Calculations on W(110) slab, initially bare, with N surface coverage of 7.1 atoms per square nanometre (in-plane supercell area: 0.85 nm2) with r²SCAN+rVV10 (remark: from a provisional projection) yield a mean N-W ICOHP (added N bonded to 3 W) of -5.82 eV and a mean N-W bond order ICOBI (added N bonded to 3 W) of 0.80.